First-principles data

With DFT (r2SCAN), we obtain for a Ga atom (neighbours O at 1.86, 1.89 and 1.91 Å; nearest metal Zn at 2.80 Å; 2.72 Å from the defect) with the most spin in its sphere at an O vacancy holding one H (charge 0; as H on metal; the missing O was bonded to 2 Ga and 1 Zn; nearest metals Zn at 1.9 Å, Ga at 2.0 Å, Ga at 2.5 Å, Ga at 2.7 Å and Ga at 3.2 Å) in a-GaZnO (Ga:Zn = 2:1) (remark: a learned potential made the glass; this form is never the stable one in HSE06) an integrated s spin density within the atom's PAW sphere of 0.163 electrons, a l = 1 projected spin population in the atom's PAW augmentation sphere of 0.111 electrons and a d-orbital spin population in the atom's PAW sphere of 0.007 electrons.